{"formula": "bare Co(0001)", "case": "band of the symmetric C-H stretch of CH3 bonded to C (one mode per cell) at the reacting site after the step EtSH → SEt* + H* (EtSH dissociates at a bond to H), 0.8 nm² cell", "xc": "rev-vdW-DF2", "remark": "not checked against measurements; the product may have lower forms", "infrared intensity (per cell, field normal to the surface) [km/mol]": 3.9}